* reaction Ru(acac)2(CO)2* + O* → Ru(acac)2(CO)* + CO2* on Ru(10-15), acac: acetylacetonate: optB88-vdW//rev-vdW-DF2 (remark: this method puts whole depositions too far uphill) reaction energy (each species adsorbed separately) -1.19 eV